compound	case	method	remark	log10 of the site-normalised net rate (s⁻¹) at 150 °C, parallel reactions not considered	log10 of the site-normalised net rate (s⁻¹) at 250 °C, parallel reactions not considered	log10 of the site-normalised net rate (s⁻¹) at 350 °C, parallel reactions not considered	log10 of the site-normalised net rate (s⁻¹) at 450 °C, parallel reactions not considered
methylated amorphous SiO2 (a model of SiOCH), with 2.8 Si-CH3 and 1.4 OH per nm²	reaction BuSH → SBu* + H* (by S-H scission, opening one of the surface's Si-O bonds; BuSH = butanethiol), 1.45 nm² cell, gas at 10 Pa	transition-state theory on ωB97M-V//r2SCAN+rVV10	r2SCAN+rVV10 missed its lab check on sticking probabilities; one patch of a glass that a learned potential made; the product can fall back, so it assumes a further step that takes 1 s; the slab may have a lower form	-11.4	-11.2	-11.7	-12.0